First-principles data

We ran r²SCAN+rVV10 on the reaction Ga(C2H5)2* → GaC2H5* + H* + C2H4(g) (β-hydride elimination; the group's β H atom goes to a surface Ge atom that is three or more bonds from its site) at the two atoms of one dimer (Ge-Ga(C2H5)2 and Ge-H) on otherwise adsorbate-free Ge(001)-(2×1) (2.56 nm² cell) (remark: the surface rearranged as it relaxed) and found that its H-Ge distance at the transition state (a bond that the reaction forms) is 1.63 Å, its C-H distance at the transition state (a bond that the reaction breaks) is 1.62 Å, its Ga-C distance at the transition state (a bond that the reaction breaks, shorter of two) is 2.30 Å, its Ga-C distance at the transition state (a bond that the reaction breaks, longer of two) is 3.30 Å and its lower bound on the transition state's imaginary frequency is 560 cm-1.